{"formula": "SnSbSe", "sg": "R-3m", "xc": "r²SCAN+rVV10 shifted to the HSE06 gap", "RI (long-wavelength limit)": 5.25, "clamped-ion dielectric permittivity ε(∞)": 27.6, "real refractive index (589 nm)": 4.68, "birefringence in the long-wavelength limit": 0.809, "birefringence (λ = 589 nm)": 0.925, "energy at which direct absorption first reaches 1 per micrometre [eV]": 0.43}
{"formula": "ReSr2LiN4", "sg": "P2_1/m", "xc": "r²SCAN shifted to the HSE06 gap", "RI (long-wavelength limit)": 2.34, "clamped-ion dielectric permittivity ε(∞)": 5.48, "real refractive index (589 nm)": 2.46, "birefringence in the long-wavelength limit": 0.062, "birefringence (λ = 589 nm)": 0.073, "Abbe value": 14}